Computed values

Q: What does HISS give for aluminum in place of silicon close to where SiO2 meets the polar surfaces of the 4H polytype of SiC (0.6 Å into the 4H-SiC from interface 1, the Si face, (0001), of 4H-SiC against SiO2) (remark: one site in one model; the same calculation in HSE06 missed its lab check)?
A: The trap energy ET − EV for the 0/-1 transition, with EV of 4H-SiC is 0.43 eV.